First-principles data

r2SCAN+rVV10 + transition-state theory with a kT/h prefactor predicts that a regular Si-Si bond near the interface of SiO2 on Si0.5Ge0.5(001) strained to Si (1.6 Å into the Si0.5Ge0.5 from interface 1, total charge 0, reaction: Si-Si + HCl → Si-Cl + H-Si) (remark: one path at one site in one model; more than one step, with one saddle converged; not checked against measurements) has a log10 of the forward rate constant (s⁻¹) from the ZPE-corrected barrier at 125 °C of -2.7, a log10 of the forward rate constant (s⁻¹) from the ZPE-corrected barrier at 400 °C of 3.9, a log10 of the backward rate constant in s⁻¹, including ZPE correction, at 125 °C of 3.8 and a log10 of the backward rate constant in s⁻¹, including ZPE correction, at 400 °C of 7.7.

HSE06 + transition-state theory with a kT/h prefactor gives a C dangling bond (backed by three Si) near the interface of SiO2 on the polar faces of 4H-SiC (0.8 Å into the 4H-SiC from interface 2, the C face, (000-1), of 4H-SiC against SiO2, total charge 0, reaction: C-H → bare C + H in a nearby bond) (remark: one path at one site in one model; this method missed its lab check) a log10 of the forward rate constant (s⁻¹) from the ZPE-corrected barrier at 125 °C of -33.0 and a log10 of the forward rate constant (s⁻¹) from the ZPE-corrected barrier at 400 °C of -14.0.

r2SCAN + transition-state theory with a kT/h prefactor predicts that a Ge dangling bond (backed by three O) near the interface of nitrided GeO2 on Ge(001) (5.1 Å into the amorphous GeO2 from interface 1, total charge 0, reaction: Ge• + HCl → Ge-Cl + H) (remark: one path at one site in one model; the released atom ends up bonded, not free; not checked against measurements) has a log10 of the forward rate constant (s⁻¹) from the ZPE-corrected barrier at 125 °C of 3.9, a log10 of the forward rate constant (s⁻¹) from the ZPE-corrected barrier at 400 °C of 7.8, a log10 of the backward rate constant in s⁻¹, including ZPE correction, at 125 °C of 1.0 and a log10 of the backward rate constant in s⁻¹, including ZPE correction, at 400 °C of 6.1.

HISS + transition-state theory with a kT/h prefactor gives a Si dangling bond (backed by two Si and one O) near the interface of SiO2 on Si(001) under 1.5% biaxial compression (0.7 Å into the Si from interface 2, total charge 0, reaction: Si• + H2 → Si-H + H) (remark: one path at one site in one model; the released atom ends up bonded, not free; the same calculation in HSE06 missed its lab check) a log10 of the forward rate constant (s⁻¹) from the ZPE-corrected barrier at 125 °C of 7.2, a log10 of the forward rate constant (s⁻¹) from the ZPE-corrected barrier at 400 °C of 9.8, a log10 of the backward rate constant in s⁻¹, including ZPE correction, at 125 °C of 7.9 and a log10 of the backward rate constant in s⁻¹, including ZPE correction, at 400 °C of 10.2.